[r2SCAN+rVV10] Si(100)(2×1) with two F atoms per dimer (one on each Si), etch step F2(g) → F (on a further Si) + F (on a further Si and its neighbour Si), with the surface's Si-Si parted (the first reaction of F2 near the C-Si dimer bond of (*Si)2(*SiF)CF; C in place of the reacting Si atom), 1.18 nm² cell (remark: not checked against measurements): ΔE_ads prior to reaction (< 0 when bound) = -0.25 eV, product energy relative to the separated reactants = -6.09 eV
[rev-vdW-DF2//r2SCAN+rVV10] α-quartz SiO2(0001) with a geminal silanol density of 9.7 nm⁻², etch step (*O)2SiF2 + PF5(g) → (*O)SiF3 + *OPF4 (PF5 breaking the Si-O back bond), 1.44 nm² cell (remark: not checked against measurements): ΔE_ads prior to reaction (< 0 when bound) = -0.36 eV, product energy relative to the separated reactants = 2.21 eV, relative energy of the product at the best site found (separated reactants as zero) = 2.16 eV